Computed values

- body-centered cubic Mo(111), 6.4-Å-thick slab: PBE surface energy 3.16 J/m²; vs measured: Mo (bcc, Im-3m): mean surface energy = 2.2 J/m²